Simulation summary

We ran PBEsol on Ti2WCoSi4 in Pm and found that its mean distance from the Co site to its 3 nearest neighbours is 2.250 Å.